crystal & system & functional & defect formation energy [eV] \\
\hline
Bi2O2BrI & neutral Bi-on-I antisite in a sheet, 24-atom cell, from the pure elements & DFT-r2SCAN & 3.24 \\